First-principles data

- solute sulfur at the asymmetric (10 -6 -4 1)/(8 -6 -2 -9) interface between two hcp ruthenium grains misoriented by 70°, lowest-energy decoration found, 3.97 solute atoms per nm²: DFT-PBEsol (remark: not checked against measurements; the solute changed the boundary's structure; a lower structure may exist) E<sub>seg</sub> relative to the most stable site in bulk Ru, averaged per solute atom (negative if bound) -3.21 eV